crystal & symmetry & case & theory & remark & result \\
\hline
Al$_{2}$SbBi & - & film, in (110) orientation,, about 9 Å thick, with As for the outermost Bi & HISS & - & computed minimum direct band gap 1.745 eV \\
TiAl$_{2}$ & Cmmm, no. 65 & substitutional Na on the Ti site, 1 in 12 & r2SCAN+D3(BJ) & - & density of electronic states g(E) within roughly 0.4 eV on either side of the Fermi level 0.460 states/eV per atom \\
Ti$_{4}$GaSn & P$\bar{6}$m2, no. 187 & substitutional Ge on the Ga site, 1 in 6 & DFT-LDA & - & density of electronic states g(E) within roughly 0.4 eV on either side of the Fermi level 1.018 states/eV per atom \\
MgCu$_{2}$SiS$_{3}$Se & Cm, no. 8 & - & HSE & - & cell parameter a 7.757 Å; unit-cell edge length b 7.726 Å; c 6.487 Å; ρ 3.751 g/cc; mean nearest-neighbour distance 2.241 Å; average distance from Si to its 4 nearest neighbors 2.173 Å \\
L12 VPd$_{3}$ & - & substitutional Cd on the vanadium site, 1 in 8 & HISS & - & density of electronic states g(E) within roughly 0.4 eV on either side of the Fermi level 0.479 states/eV per atom; spin polarization around the Fermi energy -24.51 %; highest spin moment of any atom 2.503 Bohr magnetons \\
TaSn$_{2}$PtSe$_{8}$ & Pm, no. 6 & - & rVV10 & - & lowest optical phonon frequency at Γ (imaginary shown as negative) -62.84 cm^-1 \\
Mg$_{6}$Ir$_{2}$Rh & - & film, in (0001) orientation,, about 8 Å thick (on the ordered crystal's own axes) & PBEsol+DMFT & - & maximum long-time d-shell magnetic moment in the paramagnetic phase 0.029 Bohr magnetons; largest unscreened (instantaneous) d-shell local moment 0.893 Bohr magnetons; quasiparticle mass enhancement 1/Z 1.015 \\
RhCo4Ga5 & P4/mmm & (110) surface, 4.1 Å film & PBEsol+SOC & - & workfunction 4.8 eV \\
V$_{4}$CrMn(110) surface & P4/mmm, no. 123 & 8.1 Å film & r2SCAN+rVV10 & - & workfunction 4.9 eV \\
CaH$_{2}$ZnSiO$_{5}$ & Cc, no. 9 & neutral O self-interstitial, 40-atom cell, from the pure elements & GGA-PBEsol & - & defect formation enthalpy ΔH$_{f}$ 1.3 eV \\
Mn2Ru2Rh2SiGe & P-4m2 & - & GGA-PBEsol & - & ρ 9.906 g/cc; mean nearest-neighbour distance 2.552 Å; average distance from Ge to its 8 nearest neighbors 2.582 Å; average distance from Si to its 8 nearest neighbors 2.544 Å \\
RuPtZnAl(110) surface & F$\bar{4}$3m, no. 216 & 4.2 Å film & GGA-PBEsol & - & workfunction 4.8 eV \\
MgZrRh(010) surface & Pnma, no. 62 & 9.4 Å film & GGA-PBEsol & - & density of electronic states g(E) within roughly 0.2 eV on either side of the Fermi level 0.625 states/eV per atom \\
In$_{4}$N$_{3}$As(11$\bar{2}$0) surface & P3m1, no. 156 & 5.5 Å film & HSE & - & ionization potential 5.3 eV \\
Ca$_{3}$Cu$_{2}$Ga$_{9}$ & Immm, no. 71 & substitutional Si on the Ga site (6-fold site), 5.56% Si & HISS & - & density of electronic states g(E) within roughly 0.4 eV on either side of the Fermi level 0.189 states/eV per atom \\
RhPd$_{5}$Au$_{3}$ & Imm2, no. 44 & - & MACE-MPA-0 (machine-learned potential) & - & polycrystalline transverse sound velocity 1.847 km/s; Debye temperature from elastic constants 244.7 K \\
ScZr$_{2}$Co & - & film, in (100) orientation,, about 9 Å thick (on the ordered crystal's own axes), with Ni for the outermost Co & GGA-PBEsol & - & workfunction 3.6 eV \\
RhCu2 & P-3m1 & (0001) surface, 18.8 Å film & HSE & - & density of electronic states g(E) within roughly 0.2 eV on either side of the Fermi level 0.506 states/eV per atom \\
Ru2Ni3Al2Si3 & Amm2 & - & DFT-LDA & doubtful: it includes the strain energy of another functional's geometry & ΔH$_{mix}$ relative to Ru$_{2}$Ni$_{3}$Al$_{5}$ (Cmmm) and Ru$_{2}$Ni$_{3}$Si$_{5}$ (Cmmm) -62.61 meV/atom \\
mitrofanovite Pt$_{3}$Te$_{4}$ & - & substitutional Al on the Pt site (next to 3 Pt and 3 Te), 1 in 12 & r²SCAN & - & substitutional energy 0.5 eV \\
ScCu5 & P6/mmm & - & r²SCAN & - & density of electronic states g(E) within roughly 0.4 eV on either side of the Fermi level 0.547 states/eV per atom \\
SrTcO$_{3}$ & Imma, no. 74 & neutral missing O atom (5-fold site), 30-atom cell & r²SCAN & - & average nearest-neighbor outward relaxation at the defect site -0.232 Å; maximum host-atom displacement 0.233 Å \\
RuPtP(110) surface & F$\bar{4}$3m, no. 216 & 11.8 Å film & r²SCAN & - & workfunction 4.9 eV \\
VPd2NiGe2 & P-4m2 & neutral Pd-on-V antisite, 24-atom cell & r²SCAN & - & average nearest-neighbor outward relaxation at the defect site 0.013 Å; maximum host-atom displacement 0.059 Å \\
Sc5Se4 & I4/m & neutral Se vacancy, 27-atom cell & r²SCAN & - & average nearest-neighbor outward relaxation at the defect site -0.050 Å; maximum host-atom displacement 0.109 Å \\
Pt3Ag4 & R3 & neutral N interstitial, 28-atom cell & r2SCAN-L & - & density of electronic states g(E) within roughly 0.4 eV on either side of the Fermi level 0.496 states/eV per atom \\
Ta$_{2}$MoSi$_{2}$ & P4/mbm, no. 127 & substitutional Ge on the Si site, 1 in 12 & r2SCAN-L & - & density of electronic states g(E) within roughly 0.4 eV on either side of the Fermi level 0.576 states/eV per atom \\
Ta$_{8}$Rh & - & film, in (110) orientation,, about 14 Å thick, with V for the outermost Ta & GGA-PBEsol & - & net magnetic moment μ 0.2 μB/atom \\
ThRh2B2C & I4/mmm & (100) surface, 7.7 Å film & r²SCAN & - & mean nearest-neighbour distance 1.902 Å; slab thickness between the outermost nuclei 5.785 Å; separation of the closest pair of atoms 1.477 Å \\
6R-TaS2 & R3m & As substituting for Ta (site 2 of 2), 1 in 8 & r2SCAN+D3(BJ) & - & cell parameter a 3.370 Å; c 36.09 Å; mean dopant–neighbour distance over the 6 closest atoms 2.627 Å; relative change in mean atomic volume 2.675 % \\
Mo$_{3}$S$_{3}$Br & R$\bar{3}$, no. 148 & neutral missing Br atom, 28-atom cell & GGA-PBEsol & - & density of electronic states g(E) within roughly 0.4 eV on either side of the Fermi level 0.535 states/eV per atom \\
Y$_{4}$Zn$_{3}$Ga & R$\bar{3}$m, no. 166 & substitutional Er on the Y site (next to 1 Ga and 7 Zn), 25% Er & HSE & - & density of electronic states g(E) within roughly 0.4 eV on either side of the Fermi level 0.558 states/eV per atom; spin polarization around the Fermi energy 0.79 %; net spin magnetization integrated over the cell 3.352 Bohr magnetons; highest spin moment of any atom 3.075 Bohr magnetons \\